Calculated properties

Within DD-r²SCAN, a defect pair of interstitial O and Se at a substitutional site in diamond cubic Si (Fd-3m, cubic) (in its lowest form at each charge) is found to have a lowest principal elastic dipole moment at charge +1 and E_F = E_v (positive sign: defect expands the lattice) of 5.3 eV, a P_2 (principal elastic dipole components ordered P_1 ≤ P_2 ≤ P_3, positive = expansive), q = +1, E_F = E_VBM of 7.1 eV and a largest principal value of the elastic dipole tensor in charge state +1 with the Fermi level at the VBM (positive for lattice expansion) of 18.3 eV.
F on Te's site in zinc-blende CdTe (F-43m) was studied in DD-RSH-CAM (remark: this method missed its lab check), where its most positive thermodynamically stable charge state equals 1 e and its lowest value of q among the stable charge states equals -1 e.
Substitutional Y on the Zr site in monoclinic ZrO₂ (charge 0, spin 1/2, about C1 symmetry, nucleus: O with 3 Zr at 2.05 to 2.17 Å, 2.77 Å from the atom with the most spin) was studied in HSE (remark: a lower, rearranged state exists), where its isotropic hyperfine parameter a for ¹⁷O equals -9.90 MHz, its uniaxial hyperfine constant b of the oxygen-17 nucleus (A∥ = a + 2b) equals -9.79 MHz, its quadrupolar coupling constant χ of oxygen-17 equals -1.35 MHz, its η_EFG equals 0.72, its spin density integrated over the atom's Voronoi cell equals 0.056 electrons and its atomic s spin population ρ_s (PAW sphere) equals 0.002 electrons.
A Zn atom (bonded to 2 C, and to O and Al of the surface) of intact adsorbed ZnEt2 on bare non-crystalline Al₂O₃ (coverage 0.90 per nm²) was studied in r²SCAN ΔSCF on r²SCAN+rVV10 geometries (remark: its lab check passed, but had no case like this; one small patch, and a learned potential made the glass; its calibration, in a metal, may not carry over; at best metastable, as a reacted form is lower; a bond of the surface opens), where its binding energy E_b of the zinc 2p3/2 level with respect to the vacuum level of the surface without adsorbates (calibrated to one measured line) equals 1027.50 eV.
A defect pair of a vacancy on the Al sublattice and substitutional Ge on the Al site in w-AlN (charge +1, spin 3/2, about Cs symmetry, nucleus: Al with 4 N at 1.87 to 1.89 Å, 1.88 Å from the atom with the most spin, mean of 2 alike) was studied in DD-PBE0 on HSE06 geometries, where its spin density integrated over the atom's Voronoi cell equals 0.000 electrons.
Within HSE06-D3(BJ)//r²SCAN+rVV10 with a ωB97M-V cluster correction, the reaction N-H* + In(acac)3 → N-In(acac)2* + Hacac (first ligand exchange) on β-Si₃N₄(0001) (NH₂: 6.0/nm², NH: 6.0/nm²) (1.50 nm² cell) (remark: not checked against measurements) is found to have a reactant E_ad (negative for exothermic adsorption) of -1.46 eV, a reaction energy after byproduct desorption, relative to the separated reactants of 0.35 eV, an energy of reaction with all products still adsorbed, relative to the isolated reactants of -0.35 eV and an E_des of the gas-phase product of 0.70 eV.
Within binary-encounter-Bethe (BEB) theory on G0W0 levels//ωB97X-D3(BJ), gaseous Re(OMe) (name: methoxorhenium) (remark: not checked against measurements) is found to have a peak total electron-impact ionisation cross-section of 12.0 Å² and an electron impact energy at maximum σ_ion of 68 eV.
NO adsorbed on the (110) face of molybdenum with an existing adlayer of 2.3 EtCp/nm² (1.75 nm² cell) was studied in rev-vdW-DF2, where its net charge of the adsorbed species by Bader analysis equals -1.33 e, its adsorption-induced work function shift Δφ equals 0.05 eV and its highest harmonic vibrational frequency of the adsorbate equals 906 cm-1.